DFT results

Ag₂Yb (space group Imma) / r²SCAN / magnetization M 0.0 μ_B/atom
BaGa2PH2 (space group Cm) / r²SCAN / magnetization M 0.0 μ_B/atom
TaBiSr₂O₆ (space group Cmc2₁) / r²SCAN / magnetization M 0.0 μ_B/atom
ThCl4 (space group I41/a) / r2SCAN+D4 / magnetization M 0.0 μ_B/atom
LaAgSi2 (space group Cmcm) / r²SCAN / magnetization M 0.0 μ_B/atom
Mg₃K₂SiP₄ (space group C222) / HSE / magnetization M 0.0 μ_B/atom
ZrCu₂Na₂S₄ (space group C2/m) / r2SCAN+rVV10 / magnetization M 0.0 μ_B/atom
Co₃Ta₂Si (space group P6₃/mmc) / r2SCAN+rVV10 / magnetization M 0.1 μ_B/atom
CaN₂ (space group C2/c) / r2SCAN+rVV10 / magnetization M 0.0 μ_B/atom
KH₂PO₄ (space group I4cm) / r2SCAN+rVV10 / magnetization M 0.0 μ_B/atom
SnCl₃ (space group R3̄) / r2SCAN+rVV10 / magnetization M 0.0 μ_B/atom
PaBiO₄ (space group R3̄m) / r²SCAN / magnetization M 0.0 μ_B/atom
Au₃PdMgLi₃ (space group R3̄m) / r²SCAN / magnetization M 0.0 μ_B/atom
AuLi₄N (space group Pmma) / r²SCAN / magnetization M 0.0 μ_B/atom
Sn₂BO₃I (space group P321) / r2SCAN+rVV10 / magnetization M 0.0 μ_B/atom
SnCs₂GeBr₆ (space group Cm) / r2SCAN+rVV10 / magnetization M 0.0 μ_B/atom
TaNa₃O₄ (space group P2/c) / r2SCAN+rVV10 / magnetization M 0.0 μ_B/atom
OsSiTe (space group Pmn2₁) / r²SCAN / magnetization M 0.0 μ_B/atom
InCsSb (space group P4/nmm) / r2SCAN+rVV10 / magnetization M 0.0 μ_B/atom
Cu₄Sr₃K (space group P6̄m2) / r²SCAN / magnetization M 0.0 μ_B/atom
HgNaBS₃ (space group P6̄c2) / r2SCAN+rVV10 / magnetization M 0.0 μ_B/atom
stannite-type HgCu₂GeTe₄ / r2SCAN+rVV10 / magnetization M 0.0 μ_B/atom
Ni₂SrNaN₂ (space group Pmmm) / r²SCAN / magnetization M 0.0 μ_B/atom
HgCa₃O₄ (space group P3̄m1) / r2SCAN+rVV10 / magnetization M 0.0 μ_B/atom